Computed values

Q: What does rev-vdW-DF2 give for NH2NH on Ru(10-15) with 1.2 dmpd nm⁻² preadsorbed (1.69 nm² cell, dmpd: 2,4-dimethylpentadienyl)?
A: The shortest adsorbate-to-substrate N–Ru bond distance is 2.11 Å, the adsorbate N–H bond length is 1.03 Å and the N–N bond distance in the adsorbate is 1.45 Å.